Simulation summary

compound & system & method & remark & quadrupole coupling C_Q of ⁷¹Ga [MHz] \\
\hline
amorphous InGaZnO4 of low density (4.75 g/cm³) & Ga atom (bonded to 4 O; 3.16 Å from the defect) at an O vacancy holding one H (charge -1; as H on metal; the missing O was bonded to 3 In; nearest metals In at 1.6 Å, In at 1.9 Å, In at 2.1 Å, Zn at 3.0 Å and Zn at 3.3 Å) & LAK on r2SCAN geometries & such values missed their lab check; a learned potential made the glass; it may ionize in a larger cell; metals trap two of the electrons, and in HSE06 such forms are almost never as stable as charge +1 & -17.6 \\